Computed values

crystal  system  method  remark  enthalpy at 298 K with respect to the infinitely separated reactants [kJ/mol]
product complex of the gas-phase reaction Al(CH3CH(CH3)O)(CH3)2 + Si(OH)(CH3)(OSiH3)2 → Al(OSi(CH3)(OSiH3)2)(CH3)2 + CH3CH(CH3)OH  singlet; second reactant: a molecular model of a silanol beside a methyl; surface modeled: a low-k organosilicate  PW6B95-D3(BJ)//ωB97X-D3(BJ)  not checked against measurements  -147.9
the reactant complex of the gas-phase protolysis TaI5 + CH3OH → Ta(CH3O)I4 + HI  singlet  PBE0-D3(BJ)//ωB97X-D3(BJ)  not checked against measurements  -70.5